Simulation summary

- Mg7S2Se3Te2 [R3m]: HSE calculated smallest valence-to-conduction band gap at the same k-point 2.250 eV, hole effective mass mh* harmonically averaged over directions 0.497 m_0
- Ta2O3 [C2/c]: GGA-PBEsol volume per atom 11.1 Å³ per atom
- Cu2 Sc1 Si2 Y1 [Imm2, no. 44]: r²SCAN+D3(BJ) average DOS within approximately ±0.4 eV of the Fermi level 0.393 states/eV per atom
- SrRu2S4O2 [C2]: MACE-MPA-0 (machine-learned potential) (remark: doubtful: it relaxed to a cell whose proportions differ from the given one's by over 8%) lowest zone-center optical phonon frequency (negative if imaginary) -33.70 cm⁻¹
- S1 Se2 Y2 [P-1, no. 2]: r²SCAN mean bond length at the S site for 4-fold coordination 2.743 Å
- Ag1 Cu1 Pb1 S1 Se3 Sr1 [P1, no. 1]: GGA-PBEsol volume per atom 24.6 Å³ per atom
- Ca1 O8 S1 Zr2 [Cmmm, no. 65]: MS-B86bl electron effective mass 0.87 m_0
- La1 O4 Sb1 [I41/a, no. 88]: r²SCAN (remark: without LO-TO splitting) highest Γ-point phonon frequency 738 cm⁻¹
- Al2 Lu1 Pd4 Y1 [P-6m2, no. 187]: GGA-PBEsol C33 170.2 GPa, C44 40.51 GPa, VRH Poisson's ratio 0.344, isotropic aggregate VP 4.540 km s⁻¹, shear sound speed (polycrystalline) 2.213 km s⁻¹, Debye temperature (elastic) 282.7 K
- C3 W4 [Cmmm, no. 65], lattice parameters set to V4C3 values: r²SCAN+SOC average DOS within approximately ±0.2 eV of the Fermi level 0.313 states/eV per atom
- Cu1 Ga1 Hg2 S4 [I-4, no. 82], lattice parameters set to CuHg2GaSe4 values: HSE calculated smallest valence-to-conduction band gap at the same k-point 0.572 eV
- Cs2CaCdBr6 [Fm-3m]: PET-MAD-S 1.6 (machine-learned potential) bulk elastic modulus 23 GPa
- Hf2 Nb2 Zn1 [I4/mmm, no. 139]: PET-OMat-S (machine-learned potential) bulk elastic modulus 123 GPa
- Au1 Cu1 In1 Pd1 [F222, no. 22]: PET-MAD-S 1.6 (machine-learned potential) Γ-point frequency of the computational cell's topmost phonon branch 185.4 cm⁻¹
- Li2PtGa [F-43m]: GGA-PBEsol electron-phonon resistivity at 300 K 8.4 micro-ohm cm
- rock-salt CsF [Fm-3m], +2.25% biaxial strain in the (001) plane, other dimensions held: r²SCAN+SOC electron effective mass 0.43 m_0